Calculated properties

DFT (r2SCAN) gives monoclinic BaAg2GeF8 in No. 10 an average QTAIM charge of Ag of 0.80 e, an average QTAIM charge of Ba of 1.73 e, an average QTAIM charge of Ge of 2.79 e and an average QTAIM charge of F of -0.77 e.